Computed values

crystal  case  method  remark  result
TiO$_{2}$ in the rutile structure with Si occupying 1 of the Ti sites in 8 formula units  pseudomorphic (101) film on MoO$_{2}$, P1 symmetry, referred to the ideal rutile axes  r2SCAN+rVV10  not checked against measurements  lattice parameter a 4.646 Å; b-axis lattice constant 4.848 Å; lattice parameter c 2.880 Å; unit-cell volume per formula unit (V/Z) 32.40 Å³; greatest deviation of any interaxial angle from 90° 2.8 °
otherwise H-covered 4H-SiC(000-1) with bilayer steps  reaction C2H2(g) → C2H2* (addition to dangling bonds; one C atom bonds to each site) at an atom of a step's edge and the lower terrace's nearest (bare Si and bare C), 2.62 nm² cell  r2SCAN+rVV10  -  bond distance of the new C-Si bond in the product state 1.88 Å; length of the newly formed C-C bond in the product 1.51 Å
MFM capacitor at V = 0 (film: Pca21 Hf$_{0.5}$Zr$_{0.5}$O$_{2}$ (001), both electrodes: Rh (110))  8 cation planes thick, ordered alloy, fcc Rh strained to fit the film, abrupt single-domain model, polarization counted from cubic fluorite, at the interface that the polarization points away from  r2SCAN+rVV10  not checked against measurements  d$_{int}$ (last cation plane of the film to first plane of the electrode) 2.86 Å; first-layer buckling of the electrode 0.22 Å; areal charge density σ of the nearer electrode half from Bader analysis 1.40 e/nm²; ⟨q$_{Bader}$⟩ of the film's outermost O atoms -1.14 e; maximum O–cation rumpling at the film's termination (positive for O outward) 1.44 Å
SiOCH(CH3)2 adsorbed on Si/Ti-terminated C54-TiSi2(131) (axes a < b < c)  -  r2SCAN+rVV10//rev-vdW-DF2  the same calculation in rev-vdW-DF2 missed its lab check  formation energy (gas-phase reference states: CH$_{4}$, H$_{2}$O, SiH$_{4}$, H$_{2}$) 0.02 eV
amorphous Al$_{2}$O$_{3}$ with 7.2 OH per 100 Å² of surface  reaction O-H* + MoOF4 → O-MoOF3* + HF at a full inhibitor layer of (dimethylamino)trimethylsilane (bound by SiMe3(NMe2) + H* → SiC3H9* + C2H7N; 2.7 per nm²), 1.11 nm² supercell, gas pressure 10 Pa  transition-state theory on r2SCAN+rVV10  not checked against measurements; one patch of a glass that a learned potential made; the slab has a lower form; with estimated vibrations  log10[k$_{des}$(product) (s⁻¹)] at 400 °C 12.3; log10 of the fraction of impinging molecules that react at 400 °C -6.4
gaseous MoOCl(NEtMe)⁻  doublet, anion of: chloro(ethylmethylamido)oxomolybdenum  ωB97X-D3(BJ)  -  zero-point vibrational energy 3.093 eV
gas-phase reaction Rh(thd)3 + NH3 → Rh(NH2)(thd)2 + Hthd  thd: 2,2,6,6-tetramethyl-3,5-heptanedionato  ωB97M-V//PBE0-D3(BJ)  not checked against measurements  heat of reaction at 298 K (ΔH, negative if exothermic) 164.0 kJ mol⁻¹; ΔG$_{rxn}$ at 298 K and 1 bar 140 kJ mol⁻¹; ΔG$_{rxn}$ at 500 K and 1 bar 123 kJ mol⁻¹; ΔG$_{rxn}$ at 700 K and 1 bar 105 kJ mol⁻¹
the gas-phase ion-pair formation e⁻ + SnCl3(O2CH) → SnCl2(O2CH)⁺ + Cl⁻ + e⁻  -  ωB97M-V//ωB97X-D3(BJ)  not checked against measurements  thermochemical reaction threshold ΔE(0 K) 7.83 eV
polar orthorhombic (Pca21) HfO$_{2}$ with Mg on 3.12% of the cation sites and compensating vacancies on 1.56% of the O sites  +1% biaxially strained (111) film, disorder represented by a single Hf$_{31}$MgO$_{63}$ SQS, concerted polarization flip, polar and spacer layers exchanging roles  r2SCAN+rVV10  another path to the same state is lower  V‡ per cation site 35.12 Å³; calculated E$_{gap}$ (at the transition state) 4.44 eV
isolated neutral Mg–Sb atom pair  unrestricted formalism, lowest electronic state obtained  scalar-relativistic r2SCAN  the basis may hold a barely bound electron too tightly  ⟨S²⟩ at 0.4 Å 0.75
pristine (100) surface of TiN  reaction [C4H7O]* + Mo(PhEt)2 → [C4H7O]Mo(PhEt)* + PhEt (Mo(PhEt)2 = bis(ethylbenzene)molybdenum) at a full inhibitor layer of butanal (bound by butanal → C4H7O* + ½ H2; 5.6 per nm²), 1.78 nm² surface unit cell  r2SCAN+rVV10  not checked against measurements; the separated products may be too high  reaction energy from the separated reactants to the separated products 1.69 eV
gas-phase reaction MoOCl4 + NH3 → MoOCl3(NH2) + HCl  -  transition-state theory on r2SCAN-D4//ωB97M-V  not checked against measurements; the barrier from the reactants' complex may be much higher  log10 of the reaction frequency per molecule (s⁻¹) in 100 Pa of co-reactant at 200 °C -3.7; log10 of the reaction frequency per molecule (s⁻¹) in 100 Pa of co-reactant at 300 °C -2.7; log10 of the reaction frequency per molecule (s⁻¹) in 100 Pa of co-reactant at 400 °C -1.9
O-site vacancy in 2:1 Ga:Zn amorphous oxide (cation atomic ratio)  sample #2, 168 atoms  HSE06 + transition-state theory with r2SCAN prefactors  a learned potential made the glass; not checked against measurements  activation energy of the defect diffusion coefficient, charge +2, 100–400 °C 1.63 eV; log10 D$_{0}$ (cm²/s), q = +2, 100–400 °C 0.0
NH2 adsorbed on Ru(0001) precovered with 1.3 chd per nm²  1.59 nm² cell, chd: 1,3-cyclohexadiene  r2SCAN+rVV10//rev-vdW-DF2  the same calculation in rev-vdW-DF2 missed its lab check on clean surfaces; the search may have missed a lower arrangement of the layer; the clean surface's cell may differ in width  change in adsorption energy relative to the clean surface (positive = weaker binding) 0.14 eV
Hf$_{0.5}$Zr$_{0.5}$O$_{2}$ (orthorhombic, (100) orientation) on SiO$_{2}$ (amorphous)  Hf atom (bonded to 6 O at 2.05 to 2.10 Å; 2.3 Å from the defect's centre; 4.2 Å into the orthorhombic Hf0.5Zr0.5O2 from the interface) at an O vacancy (charge +2; 3.0 Å into the orthorhombic Hf0.5Zr0.5O2 from the interface) in a stack  PBEsol ΔSCF on HSE06 geometries  atoms' shifts narrowly missed their lab check; one small model of the interface; the alloy is an ordered stand-in; the frozen core made Hf's shifts 21% too large in test molecules  ΔBE (Hf 4f, same atom, with defect minus without) 0.40 eV; Hf 4f core-level shift in the initial-state approximation, with respect to the same atom in the absence of the defect 0.41 eV; final-state relaxation contribution to the Hf 4f BE shift vs. the same atom with no defect -0.01 eV
amorphous 4:1:1 indium-gallium-zinc oxide  In atom (bonded to 5 O; 2.50 Å from the defect) at interstitial H (charge +1; as a hydroxyl; nearest metals In at 2.5 Å, In at 2.6 Å, In at 2.8 Å, Ga at 3.1 Å and In at 3.1 Å)  LAK on r2SCAN geometries  such values missed their lab check, which had only other elements; a learned potential made the glass  ¹¹⁵In nuclear quadrupole coupling constant (C_Q) 83 MHz
amorphous 2:1:2 indium-gallium-zinc oxide  O atom (neighbours Ga at 1.80 Å (which has 4 O), In at 2.11 Å (5 O), In at 2.17 Å (5 O); 1.6 Å from the defect) at an O vacancy (charge +2; the missing O was bonded to 2 In, 1 Ga and 1 Zn; nearest metals Zn at 2.0 Å, Ga at 2.4 Å, In at 2.4 Å, In at 2.4 Å and Zn at 3.2 Å), convolved with a 1 eV broadening function, energies calibrated on the observed peak of ZnO  r2SCAN with a full core hole  not checked against measurements; a learned potential made the glass; includes a lasting rearrangement of the glass  maximum cross-section σ$_{max}$ of the 1st of 4 O K-edge absorption peaks 1.12 Mb; maximum cross-section σ$_{max}$ of O K-edge absorption peak 2 of 4 0.88 Mb; absolute height of the 3rd of 4 oxygen K-edge absorption peaks 0.49 Mb; absolute height of the 4th of 4 oxygen K-edge XAS peaks 0.58 Mb
activated complex through which SiCl$_{4}$ and SiH$_{2}$I$_{2}$ exchange ligands in the gas phase to form SiCl$_{3}$I and SiH$_{2}$ClI  on the singlet potential energy surface  ωB97X-D3(BJ)  -  r_Si–Cl (breaking bond) 2.58 Å; Mayer bond order of the scissile silicon–chlorine bond 0.46; r_Si–I (breaking bond) 2.54 Å; Mayer bond order of the scissile silicon–iodine bond 0.82; Si···I separation in the nascent bond 2.51 Å; forming-bond Si-I Mayer BO 0.90
beta-gallium(III) oxide  chromium on the gallium site, charge 0, spin 3/2, on the Ga site with 6 O at a mean 2.00 Å, about Cs symmetry, nucleus: Ga with 4 O at 1.83 to 1.86 Å, 3.3 Å from the atom with the most spin  DD-PBE0 on HSE06 geometries  -  nuclear quadrupole coupling constant (NQCC) of gallium-69 15.4 MHz; local spin population from Voronoi analysis 0.002 electrons
TaHF$_{4}$* + H* -> TaF$_{4}$* + H$_{2}$* step on the Al-terminated Al$_{3}$Ta(110) slab  -  rev-vdW-DF2  this method missed its lab check  activation barrier from reactants adsorbed at infinite separation 0.65 eV
cassiterite (stannic oxide)  molybdenum on the tin site  r2SCAN with HSE06 band edges  a further charge may be stable  max. stable charge state q 2 e; lowest value of q among the stable charge states 0.00 e
the reaction SiF2N(CH3)2* → N(CH3)2* + SiF2* on Ni-terminated δ-Ni2Si(100) (axes b < a < c)  -  rev-vdW-DF2  this method missed its lab check  reaction barrier measured from the adsorbed reactant 1.24 eV
hydroxyl-covered monoclinic HfO$_{2}$($\bar{1}$11) with OH densities of 2.3 nm⁻² (terminal) and 2.3 nm⁻² (bridging)  Ru atom (in C8H8O2Ru; bonded to 6 C, and to O of the surface) of the adsorbed product of the step Ru(chd)(CO)3 → Ru(chd)(CO)2* + CO (chd = 1,3-cyclohexadiene), adsorbate coverage of 0.76 per nm²  r2SCAN+rVV10  the product may have lower forms  Ru-C bond length (min) 1.83 Å; maximum Ru–C bond length 2.25 Å; Ru(adsorbate)-O(surface) bond distance 2.23 Å; height above the topmost non-hydrogen atom of the adsorbate-free surface 1.9 Å
CH* on Si-terminated CoSi$_{2}$(111) precovered with 13.5 Si*/nm²  1.12 nm² surface supercell  rev-vdW-DF2  -  shortest C-Si distance (adsorbate C, surface Si) 1.92 Å; internal C-H bond length of the adsorbate 1.10 Å